Calculated properties

Q: What does DFT (r2SCAN) give for GaAs (F-43m) with Cd replacing 1.56% of the Ga atoms (3.4×10²⁰ cm⁻³) (periodic array of neutral dopants, at the undoped r2SCAN lattice, site symmetry -43m) (remark: not checked against measurements)?
A: The mean NN distance dNN of Cd is 2.570 Å, the deviation of the cadmium position from the ideal site is 0.00 Å and the average nearest-neighbor distance of the replaced atom in the undoped crystal is 2.454 Å.